monoclinic intermetallic Pd<sub>8</sub>AuIn<sub>2</sub> (C2/m), (001) slab, film thickness 12.1 Å | PBEsol | computed band gap 0.00 eV